DFT results

Q: What does DFT (r2SCAN) give for CeNi2P2 (I4/mmm) (remark: doubtful: the average over energy may be far from the value at the Fermi level itself, and can even change the other way)?
A: The DOS within ~0.4 eV of E_F is 1.519 states/eV per atom.